DFT results

| Formula | Symmetry | Case | Theory | Frequency ω at which the normalized cumulative κ_L reaches 50% [cm^-1] | Frequency ω at which the normalized cumulative κ_L reaches 90% [cm^-1] |
|---|---|---|---|---|---|
| KGa(SeO3)2 | Pnma | at 600 K | r2SCAN | 59 | 188 |
| Mn₂RhSe₄ | Cm | at 300 kelvin | r2SCAN | 48 | 103 |
| Cs2Mn3Se4 | Ibam | at 300 K | r2SCAN+rVV10 | 37 | 99 |
| L10 MnIr | P4/mmm | at 600 K | r2SCAN | 82 | 155 |
| NiAs-type scandium monotelluride | P6₃/mmc | at 600 kelvin | r2SCAN+rVV10 | 63 | 111 |
| aluminum iodate (Al(IO₃)₃) | P6₃ | at 600 kelvin | r2SCAN | 39 | 106 |
| ScPtBi | F4̄3m | at 600 kelvin | r2SCAN | 50 | 84 |
| iron digermanide (FeGe₂) | I4/mcm | at 600 kelvin | r2SCAN | 78 | 197 |